compound & symmetry & system & method & remark & result \\
\hline
SnGe$_{7}$ & Pmm2 & - & GGA-PBEsol & - & near-Fermi-level density of states (DOS, window half-width ≈ 0.4 eV) 0.064 states/eV per atom \\
ZrNBr & Pmmn & sheet, 2 layers & LDA & - & average electron effective mass 0.29 m_0 \\
B2 CoFe(110) & Pm-3m & thickness t = 5.9 Å & r²SCAN & doubtful: it includes the strain energy of another functional's geometry & surface energy 2.7 J m⁻² \\
MgTe (magnesium telluride) & F-43m & (110) facet, thickness t = 6.9 Å & GGA-PBE & - & conduction band minimum below the vacuum level 3.4 eV \\